{"compound": "Si₂H₆* dissociation to 2 SiH₃* on Mo(110) pre-covered with 10.7 F atoms/nm²", "system": "1.12 nm² cell", "method": "r2SCAN+rVV10//rev-vdW-DF2", "remark": "the same calculation in rev-vdW-DF2 missed its lab check on clean surfaces' barriers; the layer has a lower arrangement that the search missed; any barrier to entering the layer is left out; only an estimate, as no saddle converged; further bonds break past the saddle", "energy of the transition state relative to the gas-phase reactant [eV]": -0.69}
{"compound": "reaction Ru(PhEt)(chd)* → Ru(PhEt)* + chd* on Ru(10-15)", "system": "PhEt: ethylbenzene, chd: 1,3-cyclohexadiene", "method": "optB88-vdW//rev-vdW-DF2", "remark": "the same calculation in rev-vdW-DF2 missed its lab check", "energy of the transition state relative to the gas-phase reactant [eV]": -4.84}
{"compound": "reaction chd* → cyclo[CH2CHCHCHCHCH]* + H* on Ir(111) precovered with 11.6 F per nm²", "system": "1.03 nm² cell, chd: 1,3-cyclohexadiene", "method": "optB88-vdW//rev-vdW-DF2", "remark": "the same calculation in rev-vdW-DF2 missed its lab check on clean surfaces' barriers; any barrier to entering the layer is left out", "energy of the transition state relative to the gas-phase reactant [eV]": -2.56}